Computed values

a-In-Ga-O (cation ratio In:Ga = 1:2), In atom (neighbours O at 2.13, 2.18, 2.22, 2.25 and 2.26 Å; H at 2.06 Å; nearest metal Ga at 3.08 Å; 2.06 Å from the defect) at an O vacancy holding one H (charge 0; as H on metal; the missing O was bonded to 2 In and 1 Ga; nearest metals Ga at 1.8 Å, In at 2.2 Å, In at 2.3 Å, Ga at 3.0 Å and Ga at 3.4 Å) by DFT (r2SCAN) (remark: a learned potential made the glass; this form is never the stable one in HSE06) → atomic s spin population ρ$_s$ in the PAW sphere 0.003 electrons, l = 1 projected spin population in the atom's PAW augmentation sphere 0.005 electrons, d-projected spin population within the atomic PAW sphere 0.002 electrons
NH$_2$ adlayer on the Si/Ti-terminated C54-TiSi$_2$(131) surface (a < b < c), 1.11 nm² cell by rev-vdW-DF2 (remark: lies above a mixture of thinner and denser layers in rev-vdW-DF2) → surface work function at 12.7 adsorbates/nm² 2.68 eV, adsorbate Bader charge, averaged over the adlayer, at 12.7 adsorbates/nm² -0.72 e
amorphous-phase In$_2$O$_3$, O atom (bonded to 4 In; 2.60 Å from the defect) at interstitial H (charge -1; as H on metal; nearest metals In at 1.9 Å, In at 2.0 Å, In at 2.8 Å, In at 2.8 Å and In at 3.3 Å) by DFT (r2SCAN) (remark: such values missed their lab check; a learned potential made the glass; usually not the lowest form at this charge) → nuclear quadrupole coupling constant C_Q of ¹⁷O -2.04 MHz, electric-field-gradient (EFG) asymmetry η 0.67
isolated system of one neutral sulfur atom and one neutral hafnium atom, lowest electronic state found, the interaction energy over the bare nuclei's repulsion by scalar-relativistic r²SCAN (remark: not checked against measurements) → Coulomb screening factor for atoms 0.6 Å apart 0.0313, Coulomb screening factor for atoms 0.7 Å apart 0.0214, Coulomb screening factor for atoms 0.8 Å apart 0.0151
180° domain wall on the (100) plane of Pca2_1 HfO$_2$, with the tetragonal pattern reversed and the polar layers in register, at +1% biaxial strain across the polar axis by HSE06 on r²SCAN+rVV10 geometries (remark: not checked against measurements) → calculated electronic band gap (of a single domain, on the supercell's k-mesh) 6.09 eV, calculated electronic band gap (with the walls, on the supercell's k-mesh) 5.77 eV, valence-band edge shift with respect to the single domain 0.25 eV, conduction band edge relative to a single domain's -0.07 eV
gaseous SiF3Cl, name: chlorotrifluorosilane by PBE0-D3(BJ)//ωB97X-D3(BJ) (remark: this method's mean absolute error is over its lab check's limit) → EA (adiabatic) 0.23 eV
amorphous Si$_3$N$_4$ with one added La atom, charge 0, mean over cells' lowest sites by DD-PBE0 on r²SCAN geometries (remark: not checked against measurements; a learned potential made the glass; the guest binds to a flaw of the glass in some cells; charge or spin leaves the guest in some cells) → solution energy relative to a free La atom -5.05 eV
wurtzite ZnO co-doped with Na (4.17% of cation sites) and Al (4.17% of cation sites), stress-free, one quasi-random Zn44Na2Al2O48 cell by DFT (LDA) (remark: not checked against measurements) → stiffened longitudinal acoustic velocity along c 6.57 km s⁻¹
gaseous ICl, name: iodine monochloride by ωB97X-D3(BJ) → net atomic charge of iodine in the Hirshfeld scheme 0.10 e, net atomic charge of chlorine in the Hirshfeld scheme -0.10 e
a parallel bilayer of MoS2 sliding from AbA BcB to AbA CaC stacking, under a vertical pressure of 2 GPa, sites lettered from the bottom, anions in capitals by rev-vdW-DF2 (remark: not checked against measurements; sensitive to the choice of valence shells) → sliding barrier ΔE 28.26 meV per unit cell, sliding barrier per area ΔE/A 3.262 meV/Å², τ$_{max}$ for interlayer sliding 900 MPa
amorphous mixed oxide of indium, gallium and zinc in the atomic proportions 1:1:2, In atom (neighbours O at 2.11, 2.16, 2.20, 2.25, 2.25 and 2.26 Å; nearest metal Zn at 3.03 Å; 4.66 Å from the defect) at an O vacancy (charge +1; the missing O was bonded to 1 In, 1 Ga and 2 Zn; nearest metals Ga at 1.7 Å, Zn at 2.2 Å, In at 2.4 Å, Zn at 2.9 Å and Ga at 3.2 Å) by HSE06 on r²SCAN geometries (remark: not checked against measurements; a learned potential made the glass; this method's Ga and In couplings were 30 to 70% too small in two measured radicals; the isotropic part lacks core polarization; this form is never the stable one in HSE06) → isotropic hyperfine constant A$_{iso}$ of ¹¹⁵In 44.7 MHz, weakest principal hyperfine coupling to the indium-115 nucleus 41.1 MHz, second-strongest principal hyperfine coupling to the indium-115 nucleus 41.3 MHz, ¹¹⁵In hyperfine interaction along the principal axis of strongest coupling 51.7 MHz
4H-SiC, interstitial Ti (Ti$_{\mathrm{i}}$), in its lowest form at each charge by DD-r²SCAN (remark: the spin is unsure; not checked against measurements) → E(+/0) - E$_{VBM}$ 2.91 eV, pressure derivative of the (+1/0) level position above the valence-band maximum 2 meV/GPa, pressure coefficient of E$_C$ − ε(+1/0) 1 meV/GPa
wurtzite Al0.75Sc0.25N with Si on 6.25% of the cation sites and compensating vacancies on 2.08% of the cation sites, (0001) film at -2% biaxial strain, one quasi-random Al32Sc12Si3N48 cell by DFT (r2SCAN) (remark: the same calculation in r2SCAN+rVV10 missed its lab check) → kt² 8.0 %
HCl on Ge(100)(2×1) with a single SH and a single H on each dimer, the SH groups aligned on one side of the row, coverage 0.78 per nm², intact by ωB97M-V//r²SCAN+rVV10 (remark: not checked against measurements) → E$_{ads}$ (negative for stable adsorption) -0.25 eV
Co(CH3CH(CH3)NC(CH2)NCH(CH3)CH3)(iPr-amd) adsorbed on Si-terminated CoSi2(111), iPr-amd: N,N'-diisopropylacetamidinate by optB88-vdW//rev-vdW-DF2 (remark: the same calculation in rev-vdW-DF2 missed its lab check) → E$_f$ (vs. Co(s), CH$_4$(g), NH$_3$(g), H$_2$(g)) 11.72 eV
the gas-phase dissociation SiF3(hfac) → SiF3 + hfac, hfac: hexafluoroacetylacetonato by ωB97M-V//ωB97X-D3(BJ) (remark: not checked against measurements) → BDE at 0 K 4.71 eV